Calculated properties

Formula, Space group, System, Method, Result
AuNCO, Cmcm, same cell size and shape as AgNCO, TPSSh, computed E_gap 1.50 eV
Na3TeO3F3, R3, -, r²SCAN+D4, CBM effective mass 0.69 m₀
intermetallic YRuIrGa2, I-4m2, -, hybrid DFT (HSE06), K_0 135 GPa
intermetallic RuCu2, Immm, -, DFT (r2SCAN), electrical resistivity at 300 K 12.8 μΩ·cm
Mg5S3SeTe, Imm2, pressurized to 0.5 GPa, r²SCAN+D3(BJ)-ATM, "orientationally averaged electronic relative permittivity ε_r,∞ 4.175; n_avg (long-wavelength limit, mean over directions) 2.043"
Sr2SiGeO6, Fm-3m, -, DFT (PBEsol), average volume per atom 10.3 Å3/atom
CuAg2C3N3SeS2, Cm, -, DFT (PBEsol), formation energy from the elements 0.26 eV/atom
intermetallic Cd3Pt4In, I4/mmm, -, DFT (PBEsol), softest optical mode frequency at q = 0 (negative if unstable) 69.47 1/cm